Computed values

- Si₄₂C₁₀O₆₄ model of amorphous silicon oxycarbide containing 9 at.% carbon and no hydrogen, one H2O molecule, at one cell's bottleneck, in a ring of 7 Si and 7 O atoms, centred 2.28 Å from the nearest atom of the undisturbed glass, closest contact H to O 1.88 Å: r²SCAN+rVV10 (remark: the glass is a bond-switching model; for the intact gas, which may also react with the glass) jump distance 5.1 Å, greatest start-to-end displacement of an atom of the glass matrix in the activated hop 0.2 Å, ΔE‡ for that one hop from the shallower to the deeper site (coarser settings) 0.45 eV, single-hop migration barrier from the deeper site (coarser settings) 0.93 eV
- FSG dielectric (SiOF) with [F] = 7 at.% (Si₃₆F₈O₆₈), one Cl2 molecule, at one cell's bottleneck, in a ring of 11 Si and 11 O atoms, centred 1.98 Å from the nearest atom of the undisturbed glass, closest contact Cl to F 2.76 Å: r²SCAN+rVV10 (remark: the glass is a bond-switching model) jump distance 2.2 Å, greatest start-to-end displacement of an atom of the glass matrix in the activated hop 1.7 Å, ΔE‡ for that one hop from the shallower to the deeper site (coarser settings) 0.18 eV, single-hop migration barrier from the deeper site (coarser settings) 0.78 eV
- a-SiN:H with 20 at.% H (Si₄₄N₆₂H₂₆ model), one triplet O2 molecule, at one cell's bottleneck, in a ring of 8 Si and 8 N atoms, centred 1.37 Å from the nearest atom of the undisturbed glass, closest contact O to H 1.90 Å: r²SCAN+rVV10 (remark: the glass is a bond-switching model; the search can miss sites where the gas takes an electron or reacts; for the intact gas, which may also react with the glass) jump distance 4.9 Å, greatest start-to-end displacement of an atom of the glass matrix in the activated hop 0.4 Å, ΔE‡ for that one hop from the shallower to the deeper site (coarser settings) 0.96 eV, single-hop migration barrier from the deeper site (coarser settings) 1.59 eV
- glassy TiO₂, one Ne atom, at one cell's bottleneck, in a ring of 4 Ti and 4 O atoms, centred 0.99 Å from the nearest atom of the undisturbed glass, closest contact Ne to O 2.19 Å: r²SCAN+rVV10 (remark: a learned potential made the glass; bonds of the glass change) jump distance 5.7 Å, greatest start-to-end displacement of an atom of the glass matrix in the activated hop 0.5 Å, ΔE‡ for that one hop from the shallower to the deeper site (coarser settings) 1.87 eV, single-hop migration barrier from the deeper site (coarser settings) 1.88 eV
- glassy HfAl₂O₅, one He atom, at one cell's bottleneck, in a ring of 4 Al, 2 Hf and 6 O atoms, centred 1.55 Å from the nearest atom of the undisturbed glass, closest contact He to O 2.06 Å: r²SCAN+rVV10 (remark: a learned potential made the glass) jump distance 3.7 Å, greatest start-to-end displacement of an atom of the glass matrix in the activated hop 0.5 Å, ΔE‡ for that one hop from the shallower to the deeper site (coarser settings) 0.41 eV, single-hop migration barrier from the deeper site (coarser settings) 0.58 eV
- amorphous organosilicate dielectric (SiCOH) with a CH₂ bridge fraction of 0.25 (model composition Si₃₂C₁₆O₄₈H₃₂), one Cl2 molecule, at one cell's bottleneck, in a ring of 8 Si, 1 C and 7 O atoms, centred 1.45 Å from the nearest atom of the undisturbed glass, closest contact Cl to H 2.40 Å: r²SCAN+rVV10 (remark: the glass is a bond-switching model; for the intact gas, which may also react with the glass) jump distance 2.7 Å, greatest start-to-end displacement of an atom of the glass matrix in the activated hop 1.6 Å, ΔE‡ for that one hop from the shallower to the deeper site (coarser settings) 0.16 eV, single-hop migration barrier from the deeper site (coarser settings) 0.59 eV
- P-doped amorphous SiO2 (PSG) with eight Si atoms for every P atom (simulation cell Si₃₂P₄O₇₄), one Kr atom, at one cell's bottleneck, in a ring of 9 Si, 1 P and 10 O atoms, centred 2.29 Å from the nearest atom of the undisturbed glass, closest contact Kr to O 2.78 Å: r²SCAN+rVV10 (remark: the glass is a bond-switching model) jump distance 6.6 Å, greatest start-to-end displacement of an atom of the glass matrix in the activated hop 0.3 Å, ΔE‡ for that one hop from the shallower to the deeper site (coarser settings) 1.21 eV, single-hop migration barrier from the deeper site (coarser settings) 1.52 eV
- amorphous SiO₂ (low density), one CH4 molecule, at one cell's bottleneck, in a ring of 8 Si and 8 O atoms, centred 2.62 Å from the nearest atom of the undisturbed glass, closest contact H to O 2.31 Å: r²SCAN+rVV10 (remark: the glass is a bond-switching model) jump distance 5.4 Å, greatest start-to-end displacement of an atom of the glass matrix in the activated hop 0.1 Å, ΔE‡ for that one hop from the shallower to the deeper site (coarser settings) 0.42 eV, single-hop migration barrier from the deeper site (coarser settings) 0.44 eV